adsorbate-free Co(0001) surface, ordered monolayer of the phosphonic acid C11H25O4P (R-PO(OH)2 → RPO3H* + ½ H2, R = 11-hydroxyundecyl), 3.81 molecules per nm², 1 per cell by r²SCAN+rVV10 on rev-vdW-DF2 geometries (remark: not checked against measurements; uncertain by about 0.2 μB) => spin moment of the ferromagnetic slab after coating minus that before 0.4 μB per molecule